First-principles data

the reaction MoO2I2* → MoOI2* + O* on Mo(111) by optB88-vdW//rev-vdW-DF2 (remark: the same calculation in rev-vdW-DF2 missed its lab check; it probably has a faster way to split) → energy of the transition state relative to the gas-phase reactant -6.54 eV
reaction Ru(cymene)(tmm)* → Ru(cyclo[C(CH(CH3)2)CHCHC(CH2)CHCH])(tmm)* + H* on Ru(0001) precovered with 10.1 H per nm², 1.59 nm² cell, cymene: p-cymene, tmm: trimethylenemethane by optB88-vdW//rev-vdW-DF2 (remark: the same calculation in rev-vdW-DF2 missed its lab check on clean surfaces' barriers; the search may have missed a lower arrangement of the layer; any barrier to entering the layer is left out) → energy of the transition state relative to the gas-phase reactant -0.98 eV